First-principles data

| Compound | Functional | Remark | Energy of a surface-bond-breaking form relative to the ground-state intact form [eV] |
|---|---|---|---|
| a 3-atom Mn cluster on Ru(0001), with a quarter layer of O in hcp hollows (2×2) | r²SCAN+rVV10 | the slab's magnetism may be an artefact; this method missed its lab check; reactions weren't searched for, so a lower one may exist | -1.67 |
| a 2-atom Nb cluster on bare β-Mo2N(001) | DFT (PBEsol) | the same calculation in r2SCAN+rVV10 missed its lab check; reactions weren't searched for, so a lower one may exist | -0.22 |
| Nb6 cluster adsorbed on clean GaAs(110) | r²SCAN+rVV10 | this method missed its lab check; reactions weren't searched for, so a lower one may exist | -3.03 |
| 5-atom Mn cluster on a free-standing MoS₂ monolayer with 1/16 of the top-layer S atoms removed | r²SCAN+rVV10 | this method missed its lab check; reactions weren't searched for, so a lower one may exist | -1.24 |